PET-OMAD-S (machine-learned potential) predicts that GaTl₃Au₂ (space group Fmm2, no. 42) has an incompressibility of 49 GPa.

PBE gives WC-type MoC an a-axis lattice constant of 2.914 Å, a c lattice constant of 2.822 Å, a calculated density of 8.640 g/cm3, an average distance from each atom to its closest neighbor of 2.196 Å and a mean bond length at the Mo site for 6-fold coordination of 2.196 Å. Experiment gives it a = 2.904, c = 2.815 Å (simple hexagonal) and a density of 8.7 g/cm³ (γ, hexagonal).

LDA gives Ti substituting for V in rock-salt VC (space group Fm-3m) (25% Ti) an electronic density of states near the Fermi level (within about 0.4 eV) of 0.470 states/eV per atom.

PBE gives ZrFe₂PbO₆ (space group R3, no. 146) a largest local magnetic moment (spin contribution) of 3.740 μB.

LDA predicts that a (100)-oriented orthorhombic perovskite HfSrO₃ surface (space group Pnma, no. 62) (5.8 Å slab) has an electron affinity χ of 1.52 eV.

PBE predicts that a (010)-oriented TiHfO₄ surface (space group P2₁/m, no. 11) (3.6 Å slab) has a calculated band gap of 3.76 eV. Measurements on TiHfO4 (orthorhombic, Pbcn) find an optical gap of 3.42 eV (film, as deposited, indirect allowed transition, XPS Hf:Ti 0.48:0.52, optical absorption).

PBEsol predicts that Sn2Ge7Si (space group Cm) has a calculated gap between the highest occupied and lowest unoccupied levels of 0.000 eV.

PBEsol predicts that a (110)-oriented GaSb surface (10.8 Å slab) has a calculated band gap of 0.46 eV. In experiments on bulk GaSb (sphalerite, F-43m), the band gap is 0.7 eV.

r2SCAN predicts that a (100)-oriented SnSi₃ surface (space group Pmn2₁, no. 31) (H-terminated 4.0 Å slab) has an IP of 5.19 eV.

r2SCAN gives a Se dopant on a N site (Se_{N}) (next to 4 Ga) in Ga₄InN₅ (space group I-4, no. 82) (1/15 substitution) a ΔE_sub of 2.38 eV.

PBEsol gives a neutral vacancy on the Al sublattice (V_{Al}) in cubic Laves phase Al₂Ce (24-atom simulation cell) an electronic density of states near the Fermi level (within about 0.4 eV) of 1.920 states/eV per atom, a spin polarization near the Fermi level of 44.58 %, a cell spin magnetic moment of 6.546 μB and a largest local magnetic moment (spin contribution) of 0.682 μB.

LDA predicts that ZnMgSiO₄ (space group Imma, no. 74) has a calculated band gap of 2.91 eV.